Calculated properties

formula & space group & case & theory & remark & result \\
\hline
regular Si-N bond near the nitridated SiO$_{2}$/4H-SiC interface on either polar face of 4H-SiC & - & 0.3 Å into the amorphous SiO2 from interface 1, the Si face, (0001), of 4H-SiC against nitrided SiO2, total charge 0, reaction: among the atoms of Si-N + HCl, a step that breaks Si-C and Cl-H and forms Si-Cl, Si-C and N-H & r2SCAN+rVV10 + transition-state theory with a kT/h prefactor & one path at one site in one model; a more direct path may be much lower; more than one step, with one saddle converged; not checked against measurements & base-10 logarithm of the reverse rate constant (s⁻¹) including zero-point energy at 125 °C -9.5; base-10 logarithm of the reverse rate constant (s⁻¹) including zero-point energy at 400 °C -0.1 \\
a-InGaZnO (In:Ga:Zn = 1:2:1) & - & O atom (bonded to 2 In and 1 Ga; 3.62 Å from the defect) at interstitial H (charge -1; as a hydroxyl; nearest metals Ga at 2.4 Å, Ga at 2.5 Å, In at 3.1 Å, Ga at 3.3 Å and Ga at 3.3 Å) & DFT-r2SCAN & not checked against measurements; a learned potential made the glass; metals trap two of the electrons, and in HSE06 such forms are almost never as stable as charge +1; includes a lasting rearrangement of the glass; without the cell's charged background, about 0.2 eV higher per unit of positive charge; with the core hole its sign may differ & O 1s binding energy shift in the initial-state approximation, relative to the O mean in the pristine film -0.27 eV; initial-state chemical shift of the O 1s XPS binding energy from the same atom's defect-free value -0.16 eV \\
beta-Ga2O3 & C2/m & Li on Ga's site next to N on O's site, charge 0, spin 1/2, on the O site with 3 Ga at a mean 1.91 Å and the Ga site with 6 O at a mean 2.00 Å, about C1 symmetry, nucleus: O with 1 N at 1.36 Å and 1 Ga at 1.96 Å, 1.36 Å from the atom with the most spin & r2SCAN on HSE06 geometries & - & ¹⁷O quadrupolar coupling constant C$_{Q}$ -11.3 MHz; atomic spin population (Voronoi partitioning) 0.222 electrons \\
zero-bias MIM junction of FE Hf$_{0.5}$Zr$_{0.5}$O$_{2}$(111) (Pca2_1) with Ru(0001) on both sides & - & 6 cation planes thick, ordered alloy, hcp Ru strained to fit the film, abrupt single-domain model, polarization counted from cubic fluorite, with Al in place of the metal of the electrode's first plane at its top interface, at the top electrode & PBEsol on r2SCAN+rVV10 geometries & the same calculation in r2SCAN+rVV10 missed its lab check; includes any change in the interface's bonding & n-type Schottky barrier for P away from the electrode relative to P toward it -0.22 eV \\
aqueous-phase H$_{2}$F$_{3}$⁻ attack cleaving the B–O linkage of a BF$_{2}$-OSi(OH)$_{3}$ cluster representing borosilicate glass & - & explicit solvation by 3 further H2O, 1 mol dm⁻³ etchant, by an associative mechanism & PBE0-D3(BJ)/SMD//B3LYP-D4 & this method missed its lab check & G(reactant complex) − G(separated reactants) at 25 °C 4.5 kJ/mol; Gibbs free energy at 25 °C of adduct intermediate Int1 referenced to the infinitely separated reactants -40.7 kJ/mol; free energy of intermediate 2 (an adduct) with respect to the isolated reactants at 25 °C -22.3 kJ/mol; Gibbs energy of the third transition state relative to the separated reactants (B-F forms and B-O breaks, 25 °C) 24.4 kJ/mol; ΔG$_{PC}$ relative to isolated reactants (T = 25 °C) -73.0 kJ/mol \\
non-crystalline In-Zn oxide of metal composition In:Zn = 2:1 & - & In atom (bonded to 4 O and 1 H; to 5 O without the defect; 2.04 Å from the defect) at an O vacancy holding two H (charge +2; as one H on metal and a hydroxyl; the missing O was bonded to 1 In and 2 Zn; nearest metals Zn at 1.7 Å, In at 2.1 Å, Zn at 2.5 Å, In at 3.4 Å and In at 3.5 Å) & LAK on r2SCAN geometries & such values missed their lab check, which had only other elements; a learned potential made the glass & ¹¹⁵In C_Q 236 MHz \\
wurtzite AlN & - & Si$_{\mathrm{N}}$, net charge: +1, number of unpaired electrons: 2 & DFT-PBEsol & from a small supercell, whose images affect the defect strongly; sensitive to a small gap between the defect's levels & k$_{stretch}$(Si–Al) for the 2 nearest Al atoms 8.6 eV/Å²; Si–Al stretching force constant for the 3rd nearest Al atom 9.6 eV/Å²; k$_{stretch}$(Si–Al) for the 4th nearest Al 6.8 eV/Å² \\
transition state in the aqueous oxidation of the Si-H bond of Si(SiH3)3-H (a cluster model of silicon) by H2O2 with HF & - & 3 further explicit waters, etchant at 1 mol/L, its parts already together, one-step oxidation; at this point: Si-O forms, H-O forms, Si-H breaks, O-O breaks and 4 H transfers & ωB97M-V/SMD//B3LYP-D4 & - & Si–H(leaving group) Wiberg bond index 0.71; IAO net charge q(Si) of the central atom 0.30 e; IAO charge on the leaving H -0.10 e; Wiberg bond order of the Si–O bond being formed 0.37 \\
amorphous InGaZnO4 of low density (4.75 g/cm³) & - & O atom (neighbours Ga at 1.88 Å (which has 4 O), In at 2.07 Å (5 O), In at 2.12 Å (5 O); 2.76 Å from the defect) at an O vacancy with one H 4.1 Å away (charge +1; as H on metal; the missing O was bonded to 2 Ga and 1 Zn; the metals nearest to the vacant site are Zn at 2.0 Å, Ga at 2.5 Å, Ga at 3.3 Å, In at 3.6 Å and In at 3.7 Å) & DFT-r2SCAN & not checked against measurements; a learned potential made the glass; includes a lasting rearrangement of the glass; without the cell's charged background, about 0.2 eV higher per unit of positive charge; with the core hole its sign may differ & O 1s binding energy shift in the initial-state approximation, relative to the O mean in the pristine film 0.22 eV; initial-state chemical shift of the O 1s XPS binding energy from the same atom's defect-free value -0.56 eV \\
substitutional Ga on the Ir site in amorphous Ir$_{45}$Ta$_{55}$ & - & average over sites & DFT-r2SCAN & a learned potential made the glass & Q$_{B}$(Ga) 0.03 e; Bader region volume of the Ga atom 13.6 Å^3; magnetic moment of Ga 0 μ_B; minimum interatomic distance to Ga 2.54 angstrom \\
aqueous conversion of [Ga(C7H6N2)(OH)(H2O)4]²⁺ (octahedral, singlet, ligand bound by 1 ring N, protonated at ring N) to [Ga(C7H6N2)(OH)(H2O)3]²⁺ (trigonal bipyramidal, singlet, ligand bound by 1 ring N, protonated at ring N) & - & balanced by liquid water; ligand, in any protonation state: benzimidazole & PBE0-D3(BJ)/SMD//B3LYP-D4 with no outer waters & not checked against measurements & change in standard Gibbs free energy at 25 °C 4.5 kJ/mol \\
ordered Hf$_{0.5}$Zr$_{0.5}$O$_{2}$ & Pc & La$_{\mathrm{Zr}}$-C$_{\mathrm{O}}$ pair, ordered alloy, lowest-energy configuration for each charge state & DD-r2SCAN & its two charges lie on unlike sites or axes; not checked against measurements & (1+/0) CTL above the VBM 3.37 eV; dε(+1/0)/dP, referenced to the VBM -3 meV/GPa; pressure coefficient of E$_{C}$ − ε(+1/0) 16 meV/GPa \\